Task: estimate the HSE06 + SOC result for holes in monoclinic Nb2O8ZnZr [P2, monoclinic].
Answer: Seebeck coefficient at 300 K (doping 1e+18 per cm³) 712 μV/K, Seebeck coefficient at 300 K (doping 1e+19 per cm³) 514 μV/K, Seebeck coefficient at 300 K (doping 1e+20 per cm³) 317 μV/K and Seebeck coefficient at 300 K (doping 1e+21 per cm³) 138 μV/K

Task: estimate the r2SCAN + SOC result for holes in trigonal CdSe2Zn [P3m1, trigonal].
Answer: Seebeck coefficient at 300 K (doping 1e+18 per cm³) 427 μV/K, Seebeck coefficient at 300 K (doping 1e+19 per cm³) 241 μV/K, Seebeck coefficient at 300 K (doping 1e+20 per cm³) 117 μV/K and Seebeck coefficient at 300 K (doping 1e+21 per cm³) 45 μV/K

Task: estimate the HSE06 + SOC result for holes in NZP (NaO12P3Zr2).
Answer: Seebeck coefficient at 300 K (doping 1e+18 per cm³) 606 μV/K, Seebeck coefficient at 300 K (doping 1e+19 per cm³) 408 μV/K, Seebeck coefficient at 300 K (doping 1e+20 per cm³) 216 μV/K and Seebeck coefficient at 300 K (doping 1e+21 per cm³) 63 μV/K

Task: estimate the r2SCAN + SOC result for conduction electrons in orthorhombic F3GaH3N [Aem2, orthorhombic].
Answer: Seebeck coefficient at 300 K (doping 1e+18 per cm³) -413 μV/K, Seebeck coefficient at 300 K (doping 1e+19 per cm³) -221 μV/K and Seebeck coefficient at 300 K (doping 1e+20 per cm³) -73 μV/K